Within DFT (PBEsol), a copper atom occupying a rhodium lattice site (14-fold site) in Rh5FeSc2B2 (space group No. 127) (1/20 substitution) is found to have an electronic DOS in a window of about ±0.4 eV centered on the Fermi energy of 0.481 states/eV per atom, a spin polarization around the Fermi energy of -23.19 %, a total spin moment per cell of 15.86 μ_B and a largest on-site spin moment of 3.170 μ_B. Within DFT (PBEsol), GaIr2Fe4Ge (space group No. 115) is found to have an electronic DOS in a window of about ±0.4 eV centered on the Fermi energy of 0.627 states/eV per atom, a spin polarization around the Fermi energy of -16.51 % and a largest on-site spin moment of 2.816 μ_B. The (110) surface of PdNiZnIn (space group F-43m) (8.7 Å film) was studied in DFT (PBEsol), where its work function equals 4.67 eV. Within r2SCAN meta-GGA, In substituting for Ga (site 8 of 8) in Ga2AsSb (space group P1) (1 in 16) is found to have a theoretical max. energy gap near E_F of 0.284 eV and a theoretical ε(lowest unoccupied) − ε(highest occupied) of 0.284 eV. As measured, undoped GaAs0.5Sb0.5 (alloy, F-43m) has a band gap of 0.81 eV. the AlPdBaSi2(100) surface (space group No. 119) (4.3 Å thin film) was studied in r2SCAN+rVV10, where its electronic DOS in a window of about ±0.2 eV centered on the Fermi energy equals 0.288 states/eV per atom. the Sn4CuAuNi2(10-10) surface (space group No. 164) (7.0 Å thin film) was studied in HSE06 hybrid DFT, where its theoretical band-gap energy equals 0.00 eV. A tantalum atom occupying a calcium lattice site in GaPd3Ca2 (space group No. 166) (x_Ta = 25%) was studied in WC, where its electronic DOS in a window of about ±0.4 eV centered on the Fermi energy equals 0.666 states/eV per atom. Within DFT (PBEsol), Ti4Hf2SiGeO16 (space group No. 71) is found to have a directional harmonic mean hole mass ⟨1/m_h*⟩⁻¹ of 2.074 mₑ, a median energy of optical transitions of 6.343 eV and a formation energy referenced to the Cmmm phases of HfTi2GeO8 and HfTi2SiO8 of 1.980 meV/atom. Within HSE06 hybrid DFT, the (111) facet of C (carbon) (space group No. 227) (H-terminated 8.2 Å slab) is found to have a theoretical band-gap energy of 3.57 eV. Measurements on bulk C (diamond, Fd-3m) find a band gap of 5.33 eV. Within rev-vdW-DF2, BiSbTe3 (space group No. 160) is found to have an average volume per atom of 33.7 Å³ per atom. Pt substituting for Ni (next to 8 Ni and 4 Si) in VNi6Si (space group P4/mmm) (8.33% Pt) was studied in r2SCAN+rVV10 (remark: doubtful: the average over energy may be far from the value at the Fermi level itself, and can even change the other way), where its electronic DOS in a window of about ±0.4 eV centered on the Fermi energy equals 0.788 states/eV per atom. ZnAuLaAs2 (space group No. 156) was studied in DFT-LDA, where its electronic DOS in a window of about ±0.4 eV centered on the Fermi energy equals 0.132 states/eV per atom. Within DFT-LDA, AlZnAsS (space group No. 160) is found to have an electron effective mass m* of 0.15 mₑ. Al4GaInP2Sb4 (space group No. 8) was studied in HSE06 hybrid DFT, where its compression modulus equals 62 GPa. Within HSE06 hybrid DFT, the PdCaBN(100) surface (space group No. 129) (9.3 Å thin film) is found to have an E_vac − E_CBM of 2.83 eV. Within PBEsol+DMFT, the (100) surface of CaRh2Ge2 (space group I4/mmm) (4.1 Å film) is found to have a theoretical band-gap energy of 0.00 eV. Within DFT (PBEsol), a neutral Mg-on-Sc antisite in MgSc2Al9 (space group P4/mmm) (48-atom cell) is found to have an electronic DOS in a window of about ±0.4 eV centered on the Fermi energy of 0.377 states/eV per atom. The (101) surface of Tl2SeCl2Br4 (space group I4/m) (11.6 Å film) was studied in HSE06 hybrid DFT, where its E_vac − E_VBM equals 7.14 eV. Al3NiNb2 (space group No. 166) was studied in HSE06 hybrid DFT, where its electronic DOS in a window of about ±0.4 eV centered on the Fermi energy equals 0.389 states/eV per atom. Within r2SCAN meta-GGA, Al6GaScN8 (space group No. 6) is found to have a theoretical max. energy gap near E_F of 4.202 eV and a theoretical ε(lowest unoccupied) − ε(highest occupied) of 4.202 eV. Within DFT (PBEsol), a ruthenium atom occupying an iridium lattice site (next to 12 Ir) in Ir7Nb (space group No. 225) (1/28 substitution) (remark: doubtful) is found to have a substitution energy E_sub of -0.24 eV. The (010) surface of K2TlBr3 (space group Immm) (6.5 Å film) was studied in r2SCAN meta-GGA, where its specific surface energy equals 0.12 J/m2. A neutral nitrogen monovacancy (next to 1 Mg and 3 Sc) in SnSc6MgN8 (space group No. 111) (32 atoms per supercell) was studied in DD-r2SCANH, where its theoretical max. energy gap near E_F equals 1.084 eV, its theoretical ε(lowest unoccupied) − ε(highest occupied) equals 1.039 eV, its total spin moment per cell equals 1 μ_B and its largest on-site spin moment equals 0.066 μ_B. Within r2SCAN+SOC, Ir substituting for Rh (12-fold site) in LaRh6Sn4 (space group P-6m2) (1 in 18) is found to have an electronic DOS in a window of about ±0.4 eV centered on the Fermi energy of 0.464 states/eV per atom. Within HSEsol, a 2D form of LiH2N is found to have an E_vac − E_VBM of 5.25 eV. AlK2F6 (space group No. 164) was studied in DFT (PBEsol) (remark: doubtful: a missing or small moment may come from starting with too little spin, or none), where its electronic DOS in a window of about ±0.2 eV centered on the Fermi energy equals 1.422 states/eV per atom. An iron atom occupying a cobalt lattice site in In9Co2Ca (space group No. 191) (1/6 substitution) was studied in vdW-DF3-opt2, where its electronic DOS in a window of about ±0.4 eV centered on the Fermi energy equals 0.408 states/eV per atom. ordered PtS0.5Se1.5 (space group No. 6) was studied in r2SCAN+D3(BJ), where its E_f equals -0.46 eV atom⁻¹. the Hg2Cd3Se2Te3(010) surface (space group No. 8) (4.5 Å thin film) was studied in HSE06 hybrid DFT, where its theoretical minimum direct band gap equals 2.324 eV. Within r2SCAN meta-GGA, Tl substituting for In (4-fold site) in MgSnIn4S8 (space group R3m) (1 in 8) is found to have an electronic DOS in a window of about ±0.4 eV centered on the Fermi energy of 0.094 states/eV per atom. Within MACE-MPA-0 (machine-learned potential), a silicon atom occupying a nitrogen lattice site in In6NP5 (space group No. 156) (1/4 substitution) is found to have a substitution energy E_sub of -0.53 eV. NbSe2 (niobium diselenide) (space group No. 194) was studied in rVV10, where its electronic DOS in a window of about ±0.4 eV centered on the Fermi energy equals 0.645 states/eV per atom.